crystal, theory, work of separation W_sep [J m-2], shortest interatomic distance across the interface [Å], interfacial dipole energy [eV]
Th3P4(110) [I-43d]/MoSe2(0001) [P63/mmc] junction, r2SCAN+rVV10, 0.431, 2.74, -0.155